Computed values

We ran TASK on SrYGa (P4/nmm, tetragonal) and found that its density of states within about 0.4 eV of the Fermi level is 0.196 states/eV per atom.

We ran TM on a neutral Ca vacancy in CaRuPd2Ga4 (R-3m) (32-atom cell) and found that its density of states within about 0.4 eV of the Fermi level is 0.403 states/eV per atom.